ScPdAs (F-43m); PBEsol; computed band gap: 0.50 eV